Calculated properties

| Formula | Space group | Method | States at the Fermi level [per eV per atom] |
|---|---|---|---|
| Zr2Ni2In | P4/mbm | r²SCAN | 0.56 |
| Ti₄Ga₅Sn | P4/m | r²SCAN | 0.38 |
| Ca3Mg7Zn4 | C2/m | r²SCAN | 0.58 |
| TiTaNb₆ | Amm2 | r²SCAN | 1.38 |